Q: What does rev-vdW-DF2 give for the reaction SiH4* → SiH3* + H* on Ir(111) precovered with 1.9 acac per nm² (1.61 nm² cell, acac: acetylacetonate) (remark: this method missed its lab check on clean surfaces' barriers; a bond is so stretched that an adsorbate may be little more than its pieces; the path may rise further; only an estimate, as no saddle converged)?
A: The reverse activation energy relative to the separately adsorbed products is 2.51 eV.